* NbN in P-6m2, dissolved Zn, rich limits set by the pure elements or spontaneous vacancies, ignoring other compounds: RPBE on r2SCAN geometries (remark: the same calculation in r2SCAN missed its lab check) Q (V_Nb mechanism, equilibrium, Nb-rich, from the most stable site) 4.80 eV, activation energy for N-vacancy-mediated diffusion at equilibrium under Nb-rich conditions, referenced to the most stable site 6.02 eV, activation energy for Nb-vacancy-mediated diffusion at equilibrium under N-rich conditions, referenced to the most stable site 2.89 eV, Q (V_N mechanism, equilibrium, N-rich, from the most stable site) 11.75 eV
* NbSi2 in P6222, dissolved Au, rich limits set by the pure elements or spontaneous vacancies, ignoring other compounds: RPBE on r2SCAN geometries (remark: the same calculation in r2SCAN missed its lab check; this route is in doubt) Q (V_Nb mechanism, equilibrium, Nb-rich, from the most stable site) 10.69 eV, activation energy for Nb-vacancy-mediated diffusion at equilibrium under Si-rich conditions, referenced to the most stable site 6.74 eV